Calculated properties

r2SCAN gives Hg on Al sites at the Σ9 (221)[1-10] STGB in fcc Al (1 Hg per 0.48 nm² of GB, tension ⊥ GB, 0 K, fixed lateral cell, 80-site bicrystal, min. lateral size 5.6 Å, GB–GB distance 14 Å) (remark: not checked against measurements; the boundary with Hg gave way in part first, so it may depend much on the loading steps) a change in the ideal tensile strength from the clean boundary's of -18.8 %.
PBEsol gives Ge segregated to a substitutional site at the Σ5 (310)[001] STGB in fcc Cu (1 Ge per 0.20 nm² of GB, tension ⊥ GB, 0 K, fixed lateral cell, 40-site bicrystal, min. lateral size 3.6 Å, GB–GB distance 12 Å) (remark: not checked against measurements) a change in the ideal tensile strength from the clean boundary's of -20.5 %.